First-principles data

Crystal	Space group	Case	Functional	A(¹³C) principal value (smallest in magnitude) [MHz]	Intermediate-magnitude principal value of the ¹³C hyperfine tensor [MHz]	¹³C hyperfine tensor eigenvalue with the largest absolute value [MHz]	Core contribution to A_iso(¹³C) [MHz]
C	Fd-3m	B on C's site next to Mg on C's site, charge +1, spin 1, about C3v symmetry, nucleus: C with 4 C at 1.48 to 1.55 Å, 1.48 Å from the atom with the most spin, mean of 3 alike	HSE06 hybrid DFT	-5.94	-8.45	-8.98	0.30